DFT results

Crystal & Case & Theory & Remark & Result \\
\hline
reaction tmm* → CH2C(CH)CH2* + H* on Al-terminated RuAl(100) & tmm: trimethylenemethane & rev-vdW-DF2 & this method missed its lab check & intrinsic activation energy of the surface step, from the adsorbed reactant 1.56 eV \\
B substituting for one Ni atom at a depth of 0.5 Å in Ni/Si-terminated NiSi(111) & b < a < c setting, B relaxes off-site & rev-vdW-DF2 & - & height of B relative to the top atomic plane of the clean surface -1.20 Å; off-site displacement of B 1.07 Å; minimum B–Si interatomic distance 2.08 Å; minimum B–Ni interatomic distance 2.14 Å; partial charge on B from Bader analysis -1.26 e; maximum host-atom displacement Δr$_{max}$ 0.43 Å \\